According to PW91, NbMoN2 in No. 187 has an elastic stiffness constant C13 of 192.5 GPa, an elastic stiffness constant C33 of 591.1 GPa and an elastic stiffness constant C44 of 99.30 GPa.
According to PBEsol, HfAl in No. 123 has an elastic stiffness constant C13 of 88.02 GPa, an elastic stiffness constant C33 of 166.1 GPa, an elastic stiffness constant C44 of 105.5 GPa, a Poisson's ratio (Hill) of 0.266, a polycrystalline longitudinal sound velocity of 4.696 km/s and a transverse wave speed c_T in a polycrystalline solid of 2.653 km/s.